crystal	symmetry	method	result
Ru4YCs3Si2P2	P4/mmm	r2SCAN+rVV10	calculated density 4.59 g/cm³; E_coh per atom 4.90 eV/atom
ZnBaSe2	Pnma	r2SCAN+rVV10	calculated density 5.40 g/cm³; E_coh per atom 3.91 eV/atom
Nb9O	Im-3m	r2SCAN	calculated density 8.36 g/cm³; ΔE vs. competing phases 37 meV/atom; E_coh per atom 6.48 eV/atom; N(EF) 1.12 per eV per atom
TiBe4N4	C2/c	r2SCAN	calculated density 3.27 g/cm³; ΔE vs. competing phases 106 meV/atom; E_coh per atom 5.58 eV/atom
Pt4LiTe4	P-3m1	r2SCAN+D4	calculated density 10.81 g/cm³; ΔE vs. competing phases 64 meV/atom; N(EF) 0.38 per eV per atom
Li6Si2O7	R-3	r2SCAN	calculated density 1.88 g/cm³; ΔE vs. competing phases 119 meV/atom; E_coh per atom 5.08 eV/atom
MnCaSi	P4/nmm	r2SCAN	calculated density 3.29 g/cm³; ΔE vs. competing phases -67 meV/atom; E_coh per atom 3.85 eV/atom
Hf4CsGe4Te4	Cmmm	r2SCAN+rVV10	calculated density 7.72 g/cm³; ΔE vs. competing phases -3 meV/atom; E_coh per atom 4.99 eV/atom; N(EF) 0.25 per eV per atom
Ni9Si2As	P-3m1	r2SCAN	calculated density 8.57 g/cm³; ΔE vs. competing phases 25 meV/atom; E_coh per atom 4.84 eV/atom; N(EF) 0.33 per eV per atom
Ag3TaTe4	P-43m	r2SCAN+rVV10	calculated density 6.58 g/cm³; E_coh per atom 3.70 eV/atom
WLiP	Pmmn	r2SCAN	calculated density 7.79 g/cm³; E_coh per atom 4.76 eV/atom; N(EF) 0.177 per eV per atom
InPtCaLi	F-43m	r2SCAN	calculated density 7.58 g/cm³; ΔE vs. competing phases 68 meV/atom; E_coh per atom 3.62 eV/atom; N(EF) 0.52 per eV per atom